First-principles data

Formula; Case; Method; Remark; Result
low-density a-InGaZnO4 model with ρ = 5.24 g·cm⁻³; "Ga atom (bonded to 4 O; 3.69 Å from the defect) at interstitial H (charge -1; as H on metal; nearest metals Ga at 1.6 Å, Zn at 1.7 Å, In at 3.3 Å, Ga at 3.4 Å and In at 3.4 Å)"; LAK on r2SCAN geometries; "such values missed their lab check; a learned potential made the glass; usually not the lowest form at this charge"; quadrupole coupling C_Q of ⁷¹Ga -15.5 MHz
baddeleyite-type hafnium dioxide; substitutional ruthenium on the hafnium site, charge -3, spin 1/2, about C1 symmetry, nucleus: O with 3 Hf at 2.04 to 2.13 Å, 3.14 Å from the atom with the most spin; HSE06; this charge is never the stable one; "principal ¹⁷O hyperfine value (smallest in size) -1.79 MHz; principal ¹⁷O hyperfine value (middle in size) -1.85 MHz; principal ¹⁷O hyperfine value (largest in size) -3.58 MHz; core-polarization part of the isotropic ¹⁷O hyperfine coupling 0.19 MHz"
α-cristobalite SiO2(101) surface with 4.9 single silanol groups per nm²; "C atom (in a molecule with no bond to the surface; bonded to H and 2 C; one of 4 alike) of intact adsorbed benzotriazole, coverage 0.61 per nm²"; PBEsol ΔSCF on r2SCAN+rVV10 geometries; its lab check passed, but had no case like this; core-level C 1s binding energy (from the vacuum level of the adsorbate-free surface, calibrated to one measured line) 290.63 eV